hybrid DFT (HSE06) run on F_O defect in amorphous In2O3, Fermi level at the CB minimum, reservoirs ½F2 and ½O2 (remark: a learned potential made the glass; not checked against measurements; the sites that gave a value needn't be typical; some sites trap no further electrons; some of its traps are shallow in r2SCAN, and may ionise in a larger cell) finished: standard deviation over sites of the formation energy (charge -1) = 0.79 eV